Calculated properties

Formula; Symmetry; Case; Functional; Remark; Result
NpS2; P4/nmm; (0 0 1)-oriented surface, film thickness 7.5 Å; PBEsol; -; magnetic moment 1.2 μB per atom
In2AlN2As; Imm2; neutral fluorine interstitial defect, supercell size: 30 atoms, reference: pure elements; vdW-DF2; doubtful: it includes the strain energy of another functional's geometry; E_form -2.2 eV
Sn3Pt2S8Se2; P3m1; Sb substituting for S (site 5 of 8), 1 in 24; r2SCAN+D3(BJ); -; "length of lattice vector a 3.675 Å; lattice parameter c 28.02 Å; mean distance between the dopant and its 3 nearest neighbours 2.596 Å; per-atom volume change ΔV/V0 0.074 %"
Ga5Al2Sb7; Cm; -; TASK; -; "calculated maximum gap around the Fermi energy 0.940 eV; calculated occupied-unoccupied gap 0.940 eV"
spinel Mg2VO4; -; titanium substituting for vanadium, 1 in every 4 substituted; PBEsol; -; substitutional energy -2.6 eV
VW2Si6; C222; (0 0 1)-oriented surface, film thickness 12.9 Å; r2SCAN; -; surface formation energy 2.2 J/m^2
Ag8In3; C2/m; (110) surface, 3.7 Å film; HSE06; -; electronic density of states near the Fermi level (within about 0.2 eV) 0.363 states/eV per atom
Y3Sn7; Cmmm; -; PET-OMAD-S (machine-learned potential); -; E_form -0.6 eV/atom
MoVS3Se; -; atomically thin sheet; r2SCAN+SOC; -; electronic density of states near the Fermi level (within about 0.4 eV) 0.529 states/eV per atom
IrO2; Pa-3; -; r2SCAN; -; electronic density of states near the Fermi level (within about 0.4 eV) 0.614 states/eV per atom
Ca2NbPt3Ge4; P-4m2; neutral H interstitial, 30-atom cell, from the pure elements; MACE-MPA-0 (machine-learned potential); -; E_form -0.1 eV
Sc10HfZrAg8; I4/mmm; -; BEEF-vdW; doubtful: it includes the strain energy of another functional's geometry; E_form -0.2 eV/atom
ordered Ge0.6Si0.4; I-4m2; neutral silicon self-interstitial, supercell of 30 atoms, under silicon-rich conditions; r2SCAN; doubtful; E_form 4.4 eV
W2Al; P-3m1; (11-20)-oriented surface, film thickness 6.6 Å; HSE06; doubtful: it includes the strain energy of another functional's geometry; surface formation energy 2.8 J/m^2
L12 Ni3Ge; -; bismuth substituting for germanium, 1 in every 8 substituted; HSE06; -; substitutional energy 1.7 eV
SrAgIn2; Cmcm; neutral vacancy on the silver sublattice, supercell size: 32 atoms, reference: pure elements; LDA; doubtful: it includes the strain energy of another functional's geometry; E_form 1.1 eV
HfTiNbSn; P4mm; (1 1 0)-oriented surface, film thickness 9.9 Å; PBEsol; -; surface formation energy 1.7 J/m^2
CsKLiAlH6; F-43m; -; SevenNet-0+D3(BJ) (machine-learned potential); -; E_form -0.3 eV/atom
LiFeCl4; I-4; (100) surface, 8.4 Å film; r2SCAN; -; "average nearest-neighbour interatomic distance 2.221 Å; z_max − z_min of the slab's atomic positions 8.142 Å; smallest interatomic separation 2.121 Å"
PbN2S2; P212121; neutral N vacancy (1-fold site), 40-atom cell; LDA; -; "net μ_spin per cell 1 Bohr magnetons; maximum spin magnetic moment on a single atom 0.408 Bohr magnetons"
MoCoNi2Si5; I-4m2; neutral molybdenum-on-cobalt antisite defect, supercell of 45 atoms; r2SCAN; doubtful: a reported test of magnetic order or of stability may not show what is said of it; "average nearest-neighbor outward relaxation at the defect site 0.180 Å; largest displacement of a host atom 1.230 Å"
elemental iron; P6/mmm; (11-20)-oriented surface, film thickness 3.8 Å; MGGAC; -; magnetic moment 2.9 μB per atom
Sr3MnN3; P63/m; (0001)-oriented surface, film thickness 13.0 Å; vdW-DF; -; work function Φ 1.7 eV
VW3CN3; P3m1; neutral vacancy on the tungsten sublattice (site 1 of 3), supercell size: 32 atoms, reference: pure elements; SOGGA; doubtful: it includes the strain energy of another functional's geometry; E_form 2.9 eV